Calculated properties

Compound; Method; Remark; Thermodynamic threshold energy at 0 K [eV]
the gas-phase ion-pair formation e⁻ + IrH2 → IrH⁺ + H⁻ + e⁻; B2GP-PLYP-D3(BJ)//ωB97X-D3(BJ); not checked against measurements; 11.31